Within DFT (r2SCAN), monoclinic Pd2Ag5 (C2/m) is found to have a reflectance (450 nm) of 50 %, a reflectance (550 nm) of 57 %, a reflectance (633 nm) of 61 % and a reflectance (650 nm) of 61 %.

Within DFT (r2SCAN), tetragonal GdYV2O8 (I-4m2) is found to have a net magnetic moment of 0.58 μB/atom.

monoclinic Ca3YZr2As6 (C2/m) was studied in DFT (r2SCAN), where its wavelength (dip in reflectance) equals 450 nm and its reflectance (dip in reflectance) equals 27 %.

Within DFT (r2SCAN), rhombohedral ordered Ba0.8Sr0.2HfO3 (R-3m) is found to have a distance to the next valence band of 0.00 eV.